Computed values

With TASK, we obtain for a Si vacancy near the interface of nitrided SiO2 on Si0.75Ge0.25(110) strained to Si (8.5 Å into the Si0.75Ge0.25 from interface 1, at a site bonded to 3 Ge + 1 Si) (remark: one site in one model; one charge is only metastable; the same calculation in HSE06 missed its lab check) a transition level above valence band of Si0.75Ge0.25 (+2/+1) of -0.49 eV, a transition level above valence band of Si0.75Ge0.25 (+1/0) of -0.28 eV and a transition level above valence band of Si0.75Ge0.25 (-2/-3) of 1.04 eV.